Computed values

[one-shot HSE06 on r2SCAN+rVV10 orbitals and geometries] vacuum-separated ZrO2 (001) slab containing 6 cation planes and constructed from the non-centrosymmetric orthorhombic structure (space group Pca2_1), polar axis [001], 2 H2O added to each side of the 27 Å² surface cell, positive and negative refer to the as-cut polarization (remark: the same calculation in r2SCAN+rVV10 missed its lab check; the film left that phase as it relaxed, and what it became depends on the search; rough, as the bare film leaves this phase): adsorption energy per H2O relative to the bare film (negative if favorable) = -1.345 eV
[LDA on r2SCAN+rVV10 geometries] t-HfO2 (110) slab in vacuum (P42/nmc, 6 cation layers), indexed in a 3.6 × 3.6 × 5.2 Å basis, double-sided replacement of oxygen with NH, 2 per side per 26 Å² cell (remark: not checked against measurements; it may have no barrier to the lower form; the bare film was held to its symmetry; only metastable): substitution energy relative to the clean slab, per O replaced by NH, with NH3 as reactant and H2O as by-product (negative if exothermic) = 0.898 eV
[LDA on r2SCAN+rVV10 geometries] vacuum-separated Hf0.5Zr0.5O2 (011) slab containing 8 cation planes and constructed from the non-centrosymmetric orthorhombic structure (space group Pca2_1), polar axis along c, alternating Hf and Zr planes, 4 H2O adsorbed on each surface and 1 H⁺ transferred from the positive to the negative surface per 37 Å² cell (remark: not checked against measurements; rough, as the bare film leaves this phase): reaction energy per cell of the bare film taking up H2O (negative when exothermic) = -11.801 eV